With HSE06 ΔSCF on r²SCAN+rVV10 geometries, we obtain for a surface Cu atom (bonded to O, and to O of the adsorbate; 0.6 Å below the adsorbate-free surface's top heavy atom; one of 2 alike) beside reacted hexafluoroacetylacetone (enol) (split into C5HF6O2 (on Cu) and H (on O)) on bare Cu₂O(111) surface (adsorbed at an areal density of 0.81/nm²) (remark: its lab check passed, but had no case like this; another termination may be more stable; the surface is metastable, as it has a lower form; includes a rearrangement of the slab; other products may be lower; less sure for a transition metal in a compound) a Cu 2p3/2 relative binding energy (substrate line set to zero) of 0.30 eV.